Calculated properties

crystal & space group & case & method & remark & result \\
\hline
amorphous InGaZnO$_{4}$ cooled from the melt at 3 K/ps & - & O atom (neighbours Zn at 1.96 Å (which has 4 O), In at 2.04 Å (6 O), In at 2.09 Å (6 O); 2.54 Å from the defect) at interstitial H (charge -1; as H on metal; nearest metals Ga at 1.7 Å, Zn at 1.8 Å, Ga at 2.5 Å, In at 2.9 Å and In at 3.2 Å) & LAK ΔSCF on r²SCAN geometries & not checked against measurements; a learned potential made the glass; usually not the lowest form at this charge; without the cell's charged background, about 0.2 eV higher per unit of positive charge & XPS chemical shift ΔE$_{b}$ of the O 1s level relative to its mean in the defect-free film -1.16 eV \\
amorphous In-Ga-Zn-O (In:Ga:Zn = 1:4:1) & - & O atom (of those within 4 Å) whose 1s level changes most at an O vacancy holding one H (charge -1; with two electrons trapped on metals) & r²SCAN ΔSCF & not checked against measurements; a learned potential made the glass; without the cell's charged background, about 0.2 eV higher per unit of positive charge; some sites may ionize in a larger cell; some sites include a lasting rearrangement of the glass; most sites are probably less stable than at charge +1 & mean O 1s core-level binding-energy shift over 6 sites (relative to the O mean in the defect-free film) -0.34 eV; O 1s binding energy minus its mean over O atoms in the defect-free film, lowest of 6 sites -0.71 eV; highest O 1s core-level shift among 6 sites, relative to the mean O 1s binding energy of the defect-free film 0.26 eV \\
α-cristobalite SiO2(101) with 2.4 OSiMe3 and 2.4 OH per nm² & - & O atom (in a molecule with no bond to the surface; bonded to H and C; donating an H bond to O) of intact adsorbed acetylacetone (enol), coverage 0.61 per nm² & PBEsol ΔSCF on r²SCAN+rVV10 geometries & not checked against measurements; one of several forms of this termination; at best metastable, as a reacted form is lower & core-level O 1s binding-energy shift (relative to O bonded to H and C in gaseous Hacac) -0.26 eV \\
amorphous In-Ga-Zn-O (In:Ga:Zn = 1:3:6) & - & O atom (of a hydroxyl; neighbours Zn at 2.02 Å (which has 5 O), Zn at 2.08 Å (4 O), In at 2.41 Å (3 O); H at 0.976 Å; 0.98 Å from the defect) at interstitial H (charge -1; as a hydroxyl; nearest metals Zn at 2.4 Å, Zn at 2.4 Å, In at 2.6 Å, Zn at 2.7 Å and Zn at 2.7 Å) & LAK ΔSCF on r²SCAN geometries & a learned potential made the glass; metals trap two of the electrons, and in HSE06 such forms are almost never as stable as charge +1; without the cell's charged background, about 0.2 eV higher per unit of positive charge & XPS chemical shift ΔE$_{b}$ of the O 1s level relative to its mean in the defect-free film 1.34 eV \\
monoclinic HfO2(010) between Pt(111) electrodes & - & O atom (bonded to 4 Hf at 2.13 to 2.31 Å; 4.2 Å into the monoclinic HfO2(010) from the electrode's outer plane) in a stack & LAK ΔSCF on r²SCAN geometries & atoms' shifts narrowly missed their lab check; one small model of the interface; the shift's zero is unsure by a few tenths of an eV & O 1s core-level shift with respect to the mean binding energy 3–5.5 Å from the metal in m-HfO$_{2}$(010) -0.05 eV \\
Al$_{2}$O$_{3}$/SiO$_{2}$ gate stack on Si(001) & - & O atom (bonded to 2 Si at 1.60 to 1.67 Å with an angle of 139°; 3.3 Å from the defect's centre; 0.8 Å into the amorphous SiO2 from the Si/SiO2 interface at the channel's lower face) at a Si dangling bond (backed by three Si) (charge -1; 0.3 Å into the Si from the Si/SiO2 interface at the channel's lower face) in a stack & PBEsol ΔSCF on HSE06 geometries & atoms' shifts narrowly missed their lab check; one small model of the interface & O 1s XPS peak shift on the binding-energy scale, measured from the mean position inside the defect-free amorphous SiO$_{2}$ covering the top of the channel -1.44 eV; initial-state part of the O 1s shift (relative to the mean line inside the amorphous SiO2 on the channel's upper face without the defect) -0.63 eV; final-state (screening) part of the O 1s shift (relative to the mean line inside the amorphous SiO2 on the channel's upper face without the defect) -0.81 eV \\
dimerized Si(100) (2×1) with a monolayer of H, one on each dimer atom & - & O atom (in C4H10AlO; bonded to C and Al) of the adsorbed product of the step Si-H* + AlMe2(OiPr) → Si-AlMe(OiPr)* + CH4, adsorbed at an areal density of 0.85/nm² & HSE06 ΔSCF on r²SCAN+rVV10 geometries & not checked against measurements; the product may have lower forms & O 1s XPS chemical shift vs. the O atom bonded to C and Al in gas-phase dimethylaluminium isopropoxide (DMAI) -1.04 eV \\
cubic indium(III) oxide & - & silicon–vacancy complex (SiIn–VIn), charge -2, on the In site with 6 O at 2.18 Å and the In site with 6 O at 2.13 to 2.23 Å, atom: O with 1 Si at 1.63 Å and 2 In at 2.13 to 2.41 Å, 1.6 Å from the defect & HSE06 ΔSCF on r²SCAN geometries & such values missed their lab check & O 1s binding energy shift with respect to the pristine bulk -0.25 eV \\
cubic Y2O3 & Ia-3 & Hf on Y's site, charge +1, on the Y site with 6 O at 2.25 to 2.33 Å, atom: O with 1 Hf at 2.09 Å and 3 Y at 2.32 to 2.39 Å, 2.1 Å from the defect & PBEsol ΔSCF on r²SCAN geometries & such values missed their lab check & O 1s binding energy shift with respect to the pristine bulk 0.58 eV \\
non-crystalline In-Zn oxide of metal composition In:Zn = 1:1 & - & O atom (neighbours Zn at 1.96 Å (which has 4 O), Zn at 2.02 Å (4 O), In at 2.26 Å (5 O), In at 2.27 Å (6 O); 2.52 Å from the defect) at an O vacancy (charge +2; the missing O was bonded to 2 In and 1 Zn; nearest metals In at 2.1 Å, Zn at 2.2 Å, In at 2.3 Å, Zn at 2.9 Å and In at 2.9 Å) & HSE06 ΔSCF on r²SCAN geometries & not checked against measurements; a learned potential made the glass; without the cell's charged background, about 0.2 eV higher per unit of positive charge & XPS chemical shift ΔE$_{b}$ of the O 1s level relative to its mean in the defect-free film 0.35 eV \\
amorphous In-Ga-Zn oxide (In:Ga:Zn = 4:2:3) & - & O atom (of a hydroxyl; neighbours In at 2.14 Å (which has 5 O), In at 2.22 Å (6 O); H at 0.974 Å; 0.97 Å from the defect) at interstitial H (charge -1; as a hydroxyl; nearest metals In at 2.6 Å, In at 2.7 Å, In at 3.0 Å, Zn at 3.0 Å and In at 3.2 Å) & LAK ΔSCF on r²SCAN geometries & a learned potential made the glass; metals trap two of the electrons, and in HSE06 such forms are almost never as stable as charge +1; without the cell's charged background, about 0.2 eV higher per unit of positive charge & XPS chemical shift ΔE$_{b}$ of the O 1s level relative to its mean in the defect-free film 1.27 eV \\
bilayer of a-Al$_{2}$O$_{3}$ on top of a-SiO$_{2}$ & - & O atom (bonded to 1 H at 1.00 Å and 2 Al at 1.77 to 1.80 Å; bonded to the added H; 1.2 Å into the amorphous Al2O3 from the interface) at interstitial H (charge +1; 0.4 Å into the amorphous Al2O3 from the interface) in a stack & PBEsol ΔSCF on HSE06 geometries & atoms' shifts narrowly missed their lab check; one small model of the interface & ΔE$_{B}$(O 1s) referenced to the average line position inside the a-Al$_{2}$O$_{3}$ layer without the defect 2.47 eV; initial-state O 1s CLS vs. the mean line of the defect-free a-Al$_{2}$O$_{3}$ interior 2.01 eV; final-state contribution to the O 1s core-level shift relative to the mean line inside defect-free amorphous Al$_{2}$O$_{3}$ 0.46 eV \\